First-principles data

Formula & Space group & Method & Lowest zone-center optical phonon frequency (negative if imaginary) [cm⁻¹] \\
\hline
YK$_{2}$Te$_{2}$F & Cmmm & PET-MAD-S 1.6 (machine-learned potential) & 17.01 \\